Computed values

| crystal | space group | theory | remark | calculated E<sub>CBM</sub> − E<sub>VBM</sub> over the mesh k-points only (may exceed the true E<sub>g</sub>, taken as 0 if below 0.1 eV) [eV] |
|---|---|---|---|---|
| ordered Ba<sub>0.5</sub>Sr<sub>0.5</sub>Gd<sub>2</sub>O<sub>4</sub> | No. 26 | PBE+U | - | 3.37 |
| Ba<sub>3</sub>MnRhO<sub>6</sub> | No. 15 | PBE+U | - | 0.56 |
| CuCrV2O8 | C2/m | PBE+U | - | 0.00 |
| PtNiSi<sub>3</sub> | No. 62 | GGA-PBE | - | 0.00 |
| orthorhombic PrCo3Si2 | #74 | GGA-PBE | 4f levels left out | 0.00 |
| Ca<sub>2</sub>FeP<sub>2</sub>O<sub>8</sub> | No. 12 | r²SCAN | - | 1.68 |
| Pb2NiNb2O8 | P21/m | r²SCAN | - | 1.03 |
| HoMn2Fe4Cd6 | Immm | GGA-PBE | 4f levels left out | 0.00 |
| Sr<sub>2</sub>CoSbO<sub>6</sub> | No. 12 | r²SCAN | - | 0.82 |
| V3Fe2Si | Fd-3m | GGA-PBE | - | 0.00 |
| Nb<sub>10</sub>FeBi<sub>4</sub>Sb | No. 97 | GGA-PBE | - | 0.00 |
| Dy<sub>2</sub>CoP<sub>2</sub> | No. 164 | GGA-PBE | 4f levels left out | 0.00 |
| LiCo<sub>2</sub>BiO<sub>4</sub> | No. 129 | PBE+U | - | 1.37 |
| Ca<sub>3</sub>TbMn<sub>4</sub>O<sub>12</sub> | No. 6 | r²SCAN | 4f levels left out | 0.00 |
| TlCo<sub>6</sub>InO<sub>8</sub> | No. 87 | r²SCAN | - | 0.00 |
| Cs<sub>2</sub>Sb<sub>2</sub>Co<sub>2</sub>O<sub>7</sub> | No. 12 | PBE+U | - | 1.28 |